DFT results

According to PBEsol, ordered Sn0.5Ge0.25Si0.25O2 (space group P2/m, #10) (remark: doubtful: the cell and its end members may not have kept one structure) has an energy of mixing from Ge3SiO8 and Sn3SiO8 in the P2/m structure of 25.47 meV/atom.